Experimentally, GaSb (F-43m) has a microindentation hardness of 469 kgf/mm² (zinc blende, 20 g load, PMT-3 microhardness tester), a longitudinal speed of sound of 4.3 km/s, a transverse speed of sound of 2.52 km/s and a Debye temperature of 266 K. Within DFT-PBE, zincblende GaSb is found to have a Vickers hardness H$_V$ from an empirical formula of 4.280 GPa, a polycrystalline longitudinal sound velocity of 3.951 km/s, a transverse elastic wave velocity in the polycrystal of 2.314 km/s and a Debye characteristic temperature from elastic data of 245.8 K.